Calculated properties

With DFT-r2SCAN, we obtain for an O atom (bonded to 3 In and 1 Zn; 3.56 Å from the defect) at interstitial H (charge +1; as a hydroxyl; nearest metals Ga at 2.7 Å, In at 2.7 Å, In at 2.8 Å, In at 2.9 Å and In at 3.0 Å) in amorphous In-Ga-Zn oxide (In:Ga:Zn = 4:1:1) (remark: such values missed their lab check; a learned potential made the glass; includes a lasting rearrangement of the glass) a ¹⁷O C_Q of -2.04 MHz and a η (EFG) of 0.27.
With HSE06 on r²SCAN geometries, we obtain for an O atom (bonded to 2 In and 1 Ga; 2.79 Å from the defect) at interstitial H (charge +1; as a hydroxyl; nearest metals Zn at 2.4 Å, Ga at 2.4 Å, In at 2.4 Å, In at 2.5 Å and Zn at 2.6 Å) in amorphous In-Ga-Zn-O (In:Ga:Zn = 5:1:3) (remark: such values missed their lab check; a learned potential made the glass) a ¹⁷O C_Q of 5.66 MHz.
With HSE06 on r²SCAN geometries, we obtain for an O atom (bonded to 2 In and 2 Zn; to 1 In and 2 Zn without the defect; 2.92 Å from the defect) at two interstitial H from a split H2 (charge 0; as one H on metal and a hydroxyl; the metals nearest to either H are Zn at 1.6 Å, Zn at 2.4 Å, In at 2.5 Å, Zn at 2.6 Å and In at 2.7 Å) in amorphous indium-zinc oxide (2:1 In:Zn) (remark: such values missed their lab check; a learned potential made the glass) a ¹⁷O C_Q of 0.94 MHz.
With DFT-r2SCAN, we obtain for an O atom (bonded to 1 Ga and 3 Zn; 2.58 Å from the defect) at interstitial H (charge -1; as H on metal; nearest metals Zn at 1.7 Å, Zn at 1.7 Å, Ga at 2.6 Å, Ga at 3.0 Å and Zn at 3.6 Å) in amorphous In-Ga-Zn-O (In:Ga:Zn = 1:3:2) (remark: such values missed their lab check; a learned potential made the glass; usually not the lowest form at this charge) a ¹⁷O C_Q of 2.50 MHz and a η (EFG) of 0.86.